Computed values

At the r2SCAN+rVV10 level, Ag2HgSiTe2Se2 (Fmm2) shows a computed E_gap of 0.14 eV.
At the r2SCAN+rVV10 level, K4HgAs2 (R-3m) shows a first moment of the normalized potassium partial phonon density of states of 100 1/cm, a first moment of the normalized mercury partial phonon density of states of 70 1/cm and a first moment of the normalized arsenic partial phonon density of states of 118 1/cm.